## As4 Ca2 Cs1 Rb3 Sr2 (Fmm2, No. 42), P = 1 GPa
DFT-r2SCAN results
remark: without LO-TO splitting
highest optical phonon frequency at Γ: 215 cm⁻¹

## Cu1 F6 Ga1 Na2 (C2/m, No. 12), lattice parameters set to Ag<sub>2</sub>CuGaF<sub>6</sub> values
DFT-PBEsol results
remark: without LO-TO splitting
highest optical phonon frequency at Γ: 533 cm⁻¹